hexagonal CmPt$_2$Sn [P6$_3$/mmc, #194], 119Sn Mössbauer spectrum by DFT-r2SCAN => Sn IS vs. CaSnO$_3$ or SnO$_2$ 1.56 mm/s, Sn quadrupole splitting -1.29 mm/s, principal component of the electric field gradient at the tin site 15.5 ×10²¹ V/m², EFG asymmetry (Sn) 0.00
tetragonal Rh$_2$PtSn [P4/mmm, #123], 119Sn Mössbauer spectrum by DFT-r2SCAN => Sn IS vs. CaSnO$_3$ or SnO$_2$ 1.39 mm/s, Sn quadrupole splitting 0.22 mm/s, principal component of the electric field gradient at the tin site -2.62 ×10²¹ V/m², EFG asymmetry (Sn) 0.00
monoclinic CsCeSnSe$_3$ [P2$_1$/m, #11], 119Sn Mössbauer spectrum by r2SCAN+rVV10 => Sn IS vs. CaSnO$_3$ or SnO$_2$ 2.87 mm/s, Sn quadrupole splitting 0.99 mm/s, principal component of the electric field gradient at the tin site -11.9 ×10²¹ V/m², EFG asymmetry (Sn) 0.15
ZnGa4Sn [P6/mmm], 119Sn Mössbauer spectrum by DFT-r2SCAN => Sn IS vs. CaSnO$_3$ or SnO$_2$ 3.12 mm/s, Sn quadrupole splitting -0.44 mm/s, principal component of the electric field gradient at the tin site 5.29 ×10²¹ V/m², EFG asymmetry (Sn) 0.00
orthorhombic SnSiP [Cmcm, #63], 119Sn Mössbauer spectrum by r2SCAN+rVV10 => Sn IS vs. CaSnO$_3$ or SnO$_2$ 2.87 mm/s, Sn quadrupole splitting -0.77 mm/s, principal component of the electric field gradient at the tin site 8.11 ×10²¹ V/m², EFG asymmetry (Sn) 0.95
CsSnVBr6 [P312], 119Sn Mössbauer spectrum by r2SCAN+rVV10 => Sn IS vs. CaSnO$_3$ or SnO$_2$ 3.38 mm/s, Sn quadrupole splitting -0.13 mm/s, principal component of the electric field gradient at the tin site 1.56 ×10²¹ V/m², EFG asymmetry (Sn) 0.00
monoclinic Mg$_2$Ir$_2$Sn [C2/c, #15], 119Sn Mössbauer spectrum by DFT-r2SCAN => Sn IS vs. CaSnO$_3$ or SnO$_2$ 1.72 mm/s, Sn quadrupole splitting 2.03 mm/s, principal component of the electric field gradient at the tin site -24.2 ×10²¹ V/m², EFG asymmetry (Sn) 0.30
ZrSnS2 [R-3m], 119Sn Mössbauer spectrum by DFT-r2SCAN => Sn IS vs. CaSnO$_3$ or SnO$_2$ 3.20 mm/s, Sn quadrupole splitting -1.36 mm/s, principal component of the electric field gradient at the tin site 16.4 ×10²¹ V/m², EFG asymmetry (Sn) 0.00
triclinic BaPbSn$_2$Cl$_8$ [P-1, #2], 119Sn Mössbauer spectrum by r2SCAN+rVV10 => Sn IS vs. CaSnO$_3$ or SnO$_2$ 3.94 mm/s, Sn quadrupole splitting 0.83 mm/s, principal component of the electric field gradient at the tin site -9.87 ×10²¹ V/m², EFG asymmetry (Sn) 0.31
monoclinic KSnBrF$_2$ [P2$_1$/m, #11], 119Sn Mössbauer spectrum by r2SCAN+rVV10 => Sn IS vs. CaSnO$_3$ or SnO$_2$ 3.65 mm/s, Sn quadrupole splitting 1.82 mm/s, principal component of the electric field gradient at the tin site -21.8 ×10²¹ V/m², EFG asymmetry (Sn) 0.23
orthorhombic DyPdSn [Pnma, #62], 119Sn Mössbauer spectrum by DFT-r2SCAN => Sn IS vs. CaSnO$_3$ or SnO$_2$ 1.66 mm/s, Sn quadrupole splitting -0.97 mm/s, principal component of the electric field gradient at the tin site 11.7 ×10²¹ V/m², EFG asymmetry (Sn) 0.00
rhombohedral HgSnCl$_2$ [R-3m, #166], 119Sn Mössbauer spectrum by r2SCAN+rVV10 => Sn IS vs. CaSnO$_3$ or SnO$_2$ 4.41 mm/s, Sn quadrupole splitting -0.26 mm/s, principal component of the electric field gradient at the tin site 3.09 ×10²¹ V/m², EFG asymmetry (Sn) 0.00
monoclinic PdAg$_4$Sn [C2/m, #12], 119Sn Mössbauer spectrum by DFT-r2SCAN => Sn IS vs. CaSnO$_3$ or SnO$_2$ 1.95 mm/s, Sn quadrupole splitting 0.70 mm/s, principal component of the electric field gradient at the tin site -8.38 ×10²¹ V/m², EFG asymmetry (Sn) 0.09
orthorhombic Nb$_{14}$RhSn [Cmmm, #65], 119Sn Mössbauer spectrum by DFT-r2SCAN => Sn IS vs. CaSnO$_3$ or SnO$_2$ 1.54 mm/s, Sn quadrupole splitting 0.35 mm/s, principal component of the electric field gradient at the tin site -3.82 ×10²¹ V/m², EFG asymmetry (Sn) 0.81
Ca3AuSn3Bi2 [P-62m], 119Sn Mössbauer spectrum by r2SCAN+rVV10 => Sn IS vs. CaSnO$_3$ or SnO$_2$ 2.49 mm/s, Sn quadrupole splitting -0.83 mm/s, principal component of the electric field gradient at the tin site 8.93 ×10²¹ V/m², EFG asymmetry (Sn) 0.86
orthorhombic TiZnSn [Cmmm, #65], 119Sn Mössbauer spectrum by DFT-r2SCAN => Sn IS vs. CaSnO$_3$ or SnO$_2$ 1.81 mm/s, Sn quadrupole splitting -1.57 mm/s, principal component of the electric field gradient at the tin site 18.4 ×10²¹ V/m², EFG asymmetry (Sn) 0.42